Formula & System & Functional & Remark & Result \\
\hline
bare α-Al2O3(0001) & ordered monolayer of the thiol C6HF5S (R-SH → RS* + H*, R = pentafluorophenyl, H* on a surface anion), 2.04 molecules per nm², 2 per cell & rev-vdW-DF2 & a surface atom has sunk, which raises the work function, and another form may be as low & mean molecule–substrate bond count 2 per molecule; avg. bond length, adsorbate F to substrate Al 2.02 Å; avg. bond length, adsorbate S to substrate Al 2.27 Å \\
3C-SiC (F-43m) at a substitutional As doping level of 4.5×10²⁰/cm³ (0.926% of C sites) & without spin-orbit coupling, periodic arrangement of neutral dopant atoms, undoped bulk r2SCAN cell dimensions & r²SCAN & not checked against measurements & ΔE of the lowest split CBM level (doped minus undoped) -0.135 eV; spectral weight of the lowest level of the split conduction band edge 33 %; conduction band edge shift ΔE$_c$ on doping (second-lowest split level) 0.006 eV; spectral weight (split conduction band edge, 2nd-lowest level) 67 % \\
the second intermediate in the aqueous cleavage of the Si-N bond of Si(NH2)3-N(SiH3)2 (a cluster model of silicon nitride) by water (helped by H3PO4) & 3 further explicit waters, etchant at 1 mol/L, associative path; at this point: adduct & B3LYP-D4/C-PCM & - & Si–N distance to the leaving group 1.751 Å; Si–O distance to the incoming group 1.664 Å; entering group–reaction centre–leaving group bond angle 115 degrees \\
cubic In$_2$O$_3$ & $\mathrm{Ti_{In}}$ defect, In position of site symmetry C2, defect charge +1, defect density 1E20/cm³, electron-phonon scattering not included & PBEsol (partly with r²SCAN force constants) + T-matrix and Boltzmann transport & the same calculation in r2SCAN missed its lab check on dopants that give free carriers; the defect's scattering is probably a little low & lattice thermal conductivity at 300 K with defect scattering from force-constant changes only 12.2 W/(m K) \\
gas-phase reaction Al(CH3CH(CH3)O)(C2H5)2 → AlH(CH3CH(CH3)O)(C2H5) + C2H4 & - & r²SCAN+rVV10//PBE0-D3(BJ) & the same calculation in ωB97M-V missed its lab check on main-group barriers & single-step activation enthalpy at 298 K 130.6 kJ mol⁻¹ \\
amorphous Ta$_2$O$_5$ surface bearing 4.7 OH groups per nm² & reaction O-[C5H13O2Si]* + Ru(EtCp)2 → O-Ru(EtCp)* + [C5H13O2Si]EtCp (Ru(EtCp)2 = bis(ethylcyclopentadienyl)ruthenium) at a full inhibitor layer of trimethoxy(propyl)silane (bound by Si(nPr)(OMe)3 + H* → SiC5H13O2* + CH4O; 1.6 per nm²), 1.27 nm² slab cell, gas phase at 10 Pa & transition-state theory on optB88-vdW//r²SCAN+rVV10 & not checked against measurements; a higher saddle may lie on the way; from a constrained structure, not a true saddle; one patch of a glass that a learned potential made; the products lie above the transition state; the slab has a lower form; with estimated vibrations & log10(r$_{net}$ / s⁻¹) per site at 150 °C, competing reactions neglected -43.1; log10(r$_{net}$ / s⁻¹) per site at 250 °C, competing reactions neglected -33.9; log10(r$_{net}$ / s⁻¹) per site at 350 °C, competing reactions neglected -27.8 \\
reaction SiH* → H* + Si* on Ni/Si-terminated NiSi(010) (axes b < a < c) & - & r²SCAN+rVV10//rev-vdW-DF2 & not checked against measurements & reaction energy with each species adsorbed separately -0.20 eV \\
Zn in place of one Ir atom 4.4 Å below the Ir(111) surface & - & BEEF-vdW on rescaled rev-vdW-DF2 geometries & the same calculation in rev-vdW-DF2 missed its lab check on pure metals & Zn-for-Ir substitution energy vs. solid zinc and iridium 0.15 eV \\